crystal & space group & case & method & remark & result \\
\hline
Bi$_{4}$Ni$_{4}$Ce$_{3}$La & No. 215 & - & PBEsol & - & maximum spin magnetic moment on a single atom 0.716 μ_B; enthalpy of mixing ΔH$_{mix}$ from the F$\bar{4}$3m end members LaNiBi and CeNiBi 4.648 meV/atom \\
TiNiGe2 & P4/nmm & - & PBEsol & - & N(E) within ~0.2 eV of E$_{F}$ 0.753 states/eV per atom \\
Zn$_{3}$Hg$_{2}$S$_{4}$Se & No. 8 & - & Stillinger-Weber (force field) & - & lowest q = 0 optical phonon frequency ν$_{opt}$ (minus sign if imaginary) 56.99 cm⁻¹ \\
PdSr$_{2}$ & No. 140 & - & PBEsol & - & compression modulus 30 GPa \\
half-Heusler NiTiGe & No. 216 & (110) surface plane, film 11.9 angstroms in thickness & GW (G₀W₀@r²SCAN) & - & calculated E$_{gap}$ 0.49 eV \\
Z-phase TaCrN & P4/nmm & (100) surface, 7.5 Å film & PBEsol & - & N(E) within ~0.2 eV of E$_{F}$ 0.741 states/eV per atom \\
IrSr$_{4}$S$_{6}$ & No. 167 & - & PBEsol & doubtful: the average over energy may be far from the value at the Fermi level itself, and can even change the other way & N(E) within ~0.4 eV of E$_{F}$ 0.529 states/eV per atom \\
CuMg$_{2}$F$_{8}$ & No. 12 & - & mTASK & - & magnetization M 0.09 μB per atom \\
NiPd$_{3}$Si$_{4}$ & No. 6 & neutral palladium monovacancy (site 2 of 3), periodic cell with 32 atoms & HSE06 & - & N(E) within ~0.4 eV of E$_{F}$ 0.232 states/eV per atom \\
C14 TiZn2 & P63/mmc & Ga substituting for Zn (12-fold site), 1 in 24 & PBEsol & - & substitution energy E$_{sub}$ -0.40 eV \\
ZrBrClI$_{2}$ & No. 5 & - & rev-vdW-DF2 & - & enthalpy of mixing ΔH$_{mix}$ from the C2/c end members ZrBr$_{2}$I$_{2}$ and ZrCl$_{2}$I$_{2}$ 0.892 meV/atom; orientationally averaged effective hole mass (harmonic average) 0.668 m0 \\
BaSr2CaO4 & P4/mmm & - & LDA (VWN) & doubtful: it includes the strain energy of another functional's geometry & enthalpy of mixing ΔH$_{mix}$ from the Pm$\bar{3}$m end members Sr$_{3}$CaO$_{4}$ and Ba$_{3}$CaO$_{4}$ 36.67 meV/atom \\
ZrCuGa & Imm2 & neutral Zr vacancy (site 2 of 2), 24-atom cell, from the pure elements & PBEsol & - & E$_{f}$ 3.41 eV \\
Al$_{2}$IrCr & No. 225 & (110) surface plane, film 8.5 angstroms in thickness & PBEsol & - & mean nearest-neighbour distance 2.554 Å; vertical distance between the film's topmost and bottommost nuclei 6.646 Å; smallest interatomic separation 2.502 Å \\
VSr$_{2}$N$_{3}$ & No. 15 & (001) surface plane, film 12.2 angstroms in thickness & r2SCAN & - & CBM depth below vacuum 2.01 eV \\
YGa6AlN8 & P-42m & neutral N vacancy (next to 3 Ga and 1 Y), 32-atom cell & r2SCAN & - & mean outward displacement of first-shell atoms from the defect site -0.055 Å; maximum host-atom displacement 0.245 Å \\